Simulation summary

| Formula | Space group | Method | Result |
|---|---|---|---|
| PdPt<sub>2</sub>Sn<sub>4</sub> | R-3m, no. 166 | DFT (r2SCAN) | field gradient Vzz (Pd) -9.80 ×10²¹ V/m²; field gradient's asymmetry (Pd) 0.00; quadrupole coupling size (Pd) 156 MHz; highest NQR line (Pd) 46.9 MHz |
| ScCuAuZn | F-43m, no. 216 | DFT (r2SCAN) | calculated band gap 0.00 eV |
| CuInZrTe<sub>2</sub>Se | Cmcm, no. 63 | r2SCAN+rVV10 | bulk modulus 41 GPa |
| HfMn<sub>2</sub>SiC | Cmcm, no. 63 | DFT (r2SCAN) | field gradient Vzz (Hf) 10.5 ×10²¹ V/m²; field gradient's asymmetry (Hf) 0.27; quadrupole coupling size (Hf) 857 MHz; highest NQR line (Hf) 182 MHz; field gradient Vzz (Mn) -2.94 ×10²¹ V/m²; field gradient's asymmetry (Mn) 0.84 |